Q: What does r2SCAN+rVV10 give for SnS2 (I-42d)?
A: The cell volume per atom is 27.0 Å³ per atom.

Task: estimate the DFT-r2SCAN result for Sc3SiTe2 (C2/m).
Answer: cell volume per atom 23.9 Å³ per atom

Task: estimate the DFT-r2SCAN result for Y2Zr3Zn2 (R3m).
Answer: cell volume per atom 22.9 Å³ per atom

Task: estimate the DFT-r2SCAN result for GaAu4MgSc2 (R-3m).
Answer: cell volume per atom 18.0 Å³ per atom

Q: What does DFT-r2SCAN give for V2PtSrO8 (P-3m1)?
A: The cell volume per atom is 14.8 Å³ per atom.

Q: What does r2SCAN+U give for V3Fe2ZnO11 (P-1)?
A: The cell volume per atom is 12.3 Å³ per atom.

Q: What does DFT-r2SCAN give for Al3MoZr4 (P4/mmm)?
A: The cell volume per atom is 19.1 Å³ per atom.

Task: estimate the DFT-r2SCAN result for Au3Ag12Cu (P4/mmm).
Answer: cell volume per atom 17.0 Å³ per atom